tetragonal P42/nmc Hf0.5Zr0.5O2 with Lu substituting 6.25% of the cation sites and charge-compensating vacancies on 1.56% of the O sites, polar-phase (001) in-plane lattice, ε∥ = +2%, this phase in its lowest-energy epitaxial orientation, single quasirandom Hf15Zr15Lu2O63 supercell by r²SCAN+rVV10 (remark: the tetragonal cell is distorted, and is tetragonal only on average) → mean Born effective charge of Lu 3.80 e, mean Born effective charge of Hf 5.06 e, mean Born effective charge of Zr 5.15 e, mean Born effective charge of O -2.55 e